Simulation summary

Q: What does DD-PBE0 on HSE06 geometries give for N on O's site next to a vacancy of Al in theta-Al2O3 in C2/m (charge -1, spin 1/2, on the Al site with 4 O at a mean 1.77 Å and the O site with 3 Al at a mean 1.79 Å, about C1 symmetry) (remark: this charge is never the stable one)?
A: The total spin-up minus spin-down population of the Al atoms is 0.03 electrons, the total spin-up minus spin-down population of the N atoms is 0.60 electrons and the total spin-up minus spin-down population of the O atoms is 0.37 electrons.

Task: estimate the HSE06 result for the Y–vacancy complex (Y_Al–V_N) in 2H-aluminium nitride (-1 charge state, spin-1, near-Cs symmetry) (remark: the ground state is unsure).
Answer: total spin-up minus spin-down population of the Al atoms 1.03 electrons, total spin-up minus spin-down population of the N atoms 0.48 electrons and total spin-up minus spin-down population of the Y atoms 0.49 electrons

Task: estimate the PBEsol on HSE06 geometries result for Al on Hf's site next to W on Hf's site in HfZrO4 in Pc (polar orthorhombic phase, Hf and Zr in alternate (001) planes, charge -1, spin 1, about C1 symmetry).
Answer: total spin-up minus spin-down population of the Al atoms 0.00 electrons, total spin-up minus spin-down population of the Hf atoms 0.05 electrons, total spin-up minus spin-down population of the O atoms 0.47 electrons, total spin-up minus spin-down population of the W atoms 1.37 electrons and total spin-up minus spin-down population of the Zr atoms 0.11 electrons